Relaxed structures from a DFT study of Ge on Al's site next to interstitial O in Al2O3 (R-3c)

They can include metastable forms, forms that only their symmetry keeps from distorting, and reference structures, such as a clean host or a free molecule. Many lattices were held, and may come from another functional. Learned potentials proposed many of the starting structures, and made any amorphous part.

A supercell with the defect (75 Al, 1 Ge and 115 O atoms, net moment 1 μB), relaxed in HSE06:
191
Lattice="4.7596 10.9917 -4.3321 7.1393 -9.6178 -4.3321 -11.8989 -1.374 -4.3321" pbc="T T T"
Al -0.003 -0.002 -11.073
Al 0.001 -2.75 -10.592
Al -2.378 1.377 -10.581
Al 2.369 1.361 -10.572
O -3.104 -5.386 -9.752
O -0.918 -4.125 -9.751
O -3.106 -2.866 -9.76
O 1.652 -2.861 -9.752
O -0.736 -1.268 -9.752
O 4.032 -1.268 -9.751
O -3.301 0.001 -9.747
O 1.436 -0.014 -9.745
O 6.218 -0.003 -9.747
O -0.734 1.26 -9.741
O -3.108 2.862 -9.736
O 1.645 2.862 -9.746
O -0.922 4.115 -9.748
O -3.107 5.385 -9.743
O 3.91 1.226 -9.597
Al -4.757 -5.499 -8.914
Al 0.01 -5.498 -8.905
Al -2.38 -1.379 -8.925
Al 2.381 -1.377 -8.908
Al 7.13 -1.376 -8.907
Al -4.763 2.749 -8.905
Al 0.003 2.745 -8.905
Al 4.759 2.737 -8.898
Al -2.381 6.863 -8.901
Al -4.758 -8.241 -8.421
Al -2.363 -4.135 -8.439
Al 2.38 -4.122 -8.425
Al -4.759 -0.006 -8.433
Al 0.002 -0.006 -8.425
Al 4.73 -0.001 -8.42
Al 9.521 0.003 -8.418
Al -2.38 4.119 -8.424
Al 2.382 4.116 -8.42
Al -4.757 8.253 -8.417
O -3.85 -9.62 -7.582
O -1.684 -8.358 -7.598
O -6.405 -8.348 -7.575
O -4.031 -6.759 -7.58
O 0.749 -6.698 -7.59
O -6.213 -5.496 -7.585
O -1.455 -5.498 -7.58
O 3.307 -5.498 -7.582
O -4.015 -4.254 -7.603
O 0.732 -4.216 -7.586
O 5.485 -4.232 -7.583
O -6.414 -2.649 -7.613
O -1.638 -2.648 -7.591
O 3.107 -2.643 -7.585
O 7.868 -2.631 -7.589
O -3.808 -1.392 -7.621
O 0.917 -1.377 -7.582
O 5.679 -1.371 -7.584
O 10.439 -1.374 -7.587
O -6.407 -0.109 -7.583
O -1.65 -0.117 -7.575
O 7.868 -0.105 -7.586
O -4.028 1.474 -7.569
O 0.726 1.483 -7.58
O 5.49 1.487 -7.572
O 10.249 1.487 -7.581
O -6.217 2.739 -7.569
O -1.457 2.747 -7.58
O 3.298 2.767 -7.552
O -4.031 4.004 -7.577
O 0.727 4.006 -7.581
O -6.412 5.608 -7.581
O -1.653 5.585 -7.579
O 3.111 5.61 -7.582
O -3.841 6.867 -7.587
O 0.928 6.852 -7.584
O -6.414 8.13 -7.583
O -1.632 8.072 -7.576
O -4.045 9.738 -7.565
O 3.094 -0.135 -7.549
O 8.086 2.763 -7.544
O 5.482 4.03 -7.539
O 0.73 -9.08 -6.835
Al -4.742 -2.786 -6.818
Al -7.186 1.372 -6.751
Al -2.367 1.381 -6.76
Al -2.351 9.651 -6.777
Al -7.13 -6.863 -6.732
Al -2.378 -6.876 -6.739
Al 2.376 -6.837 -6.697
Al 0.014 -2.75 -6.741
Al 4.755 -2.743 -6.744
Al 9.517 -2.747 -6.745
Al 2.38 1.375 -6.739
Al 7.139 1.38 -6.736
Al -4.76 5.501 -6.74
Al -0.005 5.486 -6.737
Al 4.754 5.506 -6.725
Al -4.752 -5.516 -6.261
Al 0.007 -5.49 -6.26
Al 4.766 -5.484 -6.255
Al -7.154 -1.36 -6.27
Al -2.359 -1.424 -6.292
Al 2.377 -1.369 -6.258
Al 7.137 -1.374 -6.266
Al -9.517 2.75 -6.257
Al 0.001 2.744 -6.258
Al -4.753 2.763 -6.269
Al 4.754 2.76 -6.25
Al -2.378 6.872 -6.259
Al 2.376 6.87 -6.26
Al 7.14 6.877 -6.249
Al 2.367 -9.544 -6.12
O -5.373 -1.568 -5.604
O -7.995 0.151 -5.569
O 4.034 -9.719 -5.407
O 6.406 -8.131 -5.416
O -0.909 -6.879 -5.418
O 3.864 -6.851 -5.417
O -3.1 -5.617 -5.417
O 1.656 -5.573 -5.405
O 6.41 -5.603 -5.416
O -5.484 -4.038 -5.428
O -0.718 -4.011 -5.412
O 4.03 -4.005 -5.413
O -3.273 -2.782 -5.428
O 6.221 -2.752 -5.425
O -8.049 -2.736 -5.413
O 1.456 -2.736 -5.41
O -10.257 -1.491 -5.415
O -0.733 -1.489 -5.416
O 4.03 -1.492 -5.426
O -3.108 0.079 -5.417
O 1.64 0.114 -5.413
O 6.412 0.112 -5.419
O -10.461 1.387 -5.42
O -5.656 1.37 -5.399
O -0.94 1.363 -5.416
O 3.835 1.376 -5.413
O -7.853 2.633 -5.412
O -3.112 2.617 -5.406
O 1.64 2.634 -5.416
O 6.411 2.637 -5.406
O -5.482 4.235 -5.421
O -0.732 4.225 -5.414
O 4.028 4.245 -5.4
O -3.301 5.491 -5.419
O 1.456 5.496 -5.417
O 6.218 5.504 -5.4
O -0.728 6.749 -5.412
O 4.026 6.766 -5.415
O 1.638 8.367 -5.432
O 6.414 8.362 -5.414
O 3.829 9.621 -5.417
O 1.75 -8.04 -5.238
Al 4.767 -8.224 -4.558
Al -2.362 -4.138 -4.576
Al 2.379 -4.103 -4.569
Ge -4.757 -0.074 -4.64
Al -9.533 0.01 -4.59
Al -0.002 -0.005 -4.573
Al 4.754 -0.008 -4.583
Al -2.381 4.126 -4.572
Al 2.372 4.123 -4.575
Al 4.761 8.248 -4.574
Al -4.757 -2.823 -4.126
Al 4.756 -2.753 -4.101
Al -0.003 -2.747 -4.089
Al -2.366 1.394 -4.078
Al 2.372 1.373 -4.095
Al -0.003 5.498 -4.092
Al 4.756 5.495 -4.084
Al 2.386 -6.837 -4.023
O -6.421 -0.532 -4.013
Al -7.138 1.357 -4.014
O -4.072 -1.27 -3.281
O -1.478 0.001 -3.251
O 3.295 -0.018 -3.277
O 3.086 2.884 -3.283
O 0.913 4.13 -3.25
O 3.117 -5.367 -3.231
O 0.922 -4.113 -3.239
O -1.658 -2.855 -3.249
O 3.107 -2.856 -3.247
O 0.717 -1.259 -3.247
O -4.06 1.229 -3.248
O 0.718 1.262 -3.249
O -1.65 2.862 -3.249
O 3.107 5.39 -3.246
Al -2.387 -1.374 -2.405
Al 2.376 -1.37 -2.408
Al 0.002 2.755 -2.403
Al -0.004 0.002 -1.921
